First-principles data

compound; symmetry; theory; remark; result
Ag2AlGaS4; I-42m; GGA-PBEsol; without LO-TO splitting; top optical phonon 438 cm-1
AlGaIr4Fe2; P4/mmm; DFT-LDA; -; volume 13.0 Å³/atom
Co12Mo2WTi; P-6m2; PET-OMat-S (machine-learned potential); -; "shear modulus (Hill average) 120.8 GPa; Young's modulus (Hill average) 306.7 GPa; elastic constant C11 398.9 GPa; elastic constant C12 157.7 GPa; elastic constant C13 115.1 GPa; elastic constant C33 423.4 GPa"
CdAg2SiSe2Te2; Cm; GGA-PBEsol; -; volume 27.6 Å³/atom